Ba4 Ca4 Ga3 Sn1 (space group #1) / PBEsol / K0: 22 GPa